DFT results

Q: What does PBEsol+DMFT give for Fe substituting for Ir in IrPtTe6 (space group R-3) (1 in 4)?
A: The long-time d-shell moment in the paramagnet (maximum over sites) is 0.341 μ_B and the largest equal-time local magnetic moment of any d shell is 1.703 μ_B.

Task: estimate the PBEsol+DMFT result for neutral V(Cr) in CrAl2 (space group Cmcm) (48-site supercell).
Answer: long-time d-shell moment in the paramagnet (maximum over sites) 2.025 μ_B and largest equal-time local magnetic moment of any d shell 2.729 μ_B

Task: estimate the PBEsol+DMFT result for MoGaO4(110) surface (space group I41md) (4.6 Å thick layer).
Answer: long-time d-shell moment in the paramagnet (maximum over sites) 0.773 μ_B and largest equal-time local magnetic moment of any d shell 1.651 μ_B

Q: What does PBEsol+DMFT give for the (001) surface of PdNi4S8 (space group F-43m) (4.7 Å film)?
A: The long-time d-shell moment in the paramagnet (maximum over sites) is 0.065 μ_B and the largest equal-time local magnetic moment of any d shell is 1.100 μ_B.

Q: What does PBEsol+DMFT give for Co3Ga2 (space group P4/mmm)?
A: The long-time d-shell moment in the paramagnet (maximum over sites) is 1.522 μ_B, the largest equal-time local magnetic moment of any d shell is 1.838 μ_B and the mass enhancement m*/m is 2.818.

Q: What does PBEsol+DMFT give for Y3FeAl3Sn2 (space group P-62m)?
A: The long-time d-shell moment in the paramagnet (maximum over sites) is 0.595 μ_B and the largest equal-time local magnetic moment of any d shell is 1.847 μ_B.

Q: What does PBEsol+DMFT give for Zr(La) in BaLa2MnS5 (space group I4/mcm) (substitution level 1/8) (remark: not the ground state)?
A: The long-time d-shell moment in the paramagnet (maximum over sites) is 4.559 μ_B and the largest equal-time local magnetic moment of any d shell is 4.609 μ_B.

Task: estimate the PBEsol+DMFT result for Al(Co) in ZrNbCoSi2 (space group I-4m2) (substitution level 1/5).
Answer: long-time d-shell moment in the paramagnet (maximum over sites) 0.688 μ_B and largest equal-time local magnetic moment of any d shell 1.737 μ_B

Task: estimate the PBEsol+DMFT result for Rh substituting for Si in hexagonal diamond Si (space group P63/mmc) (1 in 36).
Answer: long-time d-shell moment in the paramagnet (maximum over sites) 0.052 μ_B and largest equal-time local magnetic moment of any d shell 1.040 μ_B

Task: estimate the PBEsol+DMFT result for HfNb2AlC2 (space group P63/mmc).
Answer: long-time d-shell moment in the paramagnet (maximum over sites) 0.095 μ_B and largest equal-time local magnetic moment of any d shell 1.687 μ_B

Task: estimate the PBEsol+DMFT result for neutral Co(As) (site 1 of 3) in Ca2CoNi3As4 (space group P-4m2) (30-site supercell).
Answer: long-time d-shell moment in the paramagnet (maximum over sites) 1.384 μ_B and largest equal-time local magnetic moment of any d shell 1.733 μ_B

Task: estimate the PBEsol+DMFT result for a neutral Co vacancy (11-fold site) in MnCo6P4 (space group P-6m2) (33-atom cell).
Answer: long-time d-shell moment in the paramagnet (maximum over sites) 3.542 μ_B and largest equal-time local magnetic moment of any d shell 3.695 μ_B

Task: estimate the PBEsol+DMFT result for Pd3Se4 (space group C2/m).
Answer: long-time d-shell moment in the paramagnet (maximum over sites) 0.039 μ_B, largest equal-time local magnetic moment of any d shell 0.935 μ_B and mass enhancement m*/m 1.058

Task: estimate the PBEsol+DMFT result for F substituting for O (next to 2 Ir and 1 Ru) in RuIrO4 (space group Cmmm) (1 in 16).
Answer: long-time d-shell moment in the paramagnet (maximum over sites) 0.480 μ_B and largest equal-time local magnetic moment of any d shell 1.523 μ_B

Q: What does PBEsol+DMFT give for a neutral Cu-on-Ga antisite in CuMnGaS3 (space group P1) (36-atom cell)?
A: The long-time d-shell moment in the paramagnet (maximum over sites) is 4.676 μ_B and the largest equal-time local magnetic moment of any d shell is 4.713 μ_B.

Q: What does PBEsol+DMFT give for Ba2Fe2OSe2F2(100) surface (space group I4/mmm) (4.1 Å thick layer)?
A: The long-time d-shell moment in the paramagnet (maximum over sites) is 3.806 μ_B and the largest equal-time local magnetic moment of any d shell is 3.834 μ_B.